DFT results

Task: estimate the DFT (r2SCAN) result for the (0001) surface of Sc2B2Se (space group P-6m2, no. 187).
Answer: surface energy 0.8 J/m²

Q: What does DFT (r2SCAN) give for Hf6WO6N6 (space group R-3, no. 148)?
A: The volume is 12 Å³ per atom.

Q: What does G₀W₀@r2SCAN (with r2SCAN's spin-orbit coupling added) give for LaB3O6 (lanthanum metaborate) (space group P6_3, no. 173)?
A: The calculated least direct gap by G0W0 with spin-orbit coupling is 8.98 eV and the calculated excess of the least direct gap over the band gap by G0W0 with spin-orbit coupling is 0.04 eV.

Q: What does DFT (r2SCAN) give for RhBi3 (space group Pnma)?
A: The resistivity at 300 K is 87 μΩ cm.

Task: estimate the DFT (r2SCAN) result for Sc8Sb2TeSeI8 (space group P2/m, no. 10).
Answer: width of the hyperbolic range of photon energy 0.63 eV, chroma C* 13, lightness L* 47, redness a* 12, yellowness b* -5 and least plasma energy over polarisations 0.04 eV

Q: What does hybrid DFT (HSE06) give for Tl2AsP (space group I-42d)?
A: The volume is 29 Å³ per atom.

Q: What does DFT (r2SCAN) give for Li2ZnSeS (space group P3m1, no. 156)?
A: The largest coupling of a longitudinal thickness vibration is 14.2 %, the largest longitudinal piezoelectric stress coefficient is 0.88 C/m², the hydrostatic piezoelectric coefficient is 11.4 pC/N and the least principal strain coefficient in a field along the polar axis is -0.7 pC/N.

Task: estimate the r2SCAN+rVV10 result for HfS3 (hafnium trisulphide) (space group P2_1/m, no. 11).
Answer: shear modulus 28 GPa and Young's modulus 70 GPa